Simulation summary

1. NC–Si–Si–F dimer under +1.5% strain: GGA-PBE strain and crowding energy 0.35 eV per dimer